First-principles data

Within SevenNet-0 (machine-learned potential), La2PdCuGe2 (space group P-6m2) (+0.8% uniaxial strain along [1-100]) is found to have a lowest optical phonon at the zone centre (negative if imaginary) of 37.13 cm⁻¹.
intermetallic Co<sub>3</sub>Cu (space group No. 123) was studied in GGA-PBEsol, where its volume equals 11 Å³/atom.